Computed values

| Crystal | Symmetry | Functional | Unit-cell edge length a [Å] | Lattice constant c [Å] | Density [g/cc] | Mean nearest-neighbour (NN) spacing [Å] | Distance from nickel to the closest atom in its first coordination shell [Å] | d_max from Ni to its first coordination shell [Å] |
|---|---|---|---|---|---|---|---|---|
| intermetallic Co₂NiIn | I4/mmm, No. 139 | PBE | 3.703 | 7.693 | 9.175 | 2.618 | 2.618 | 2.670 |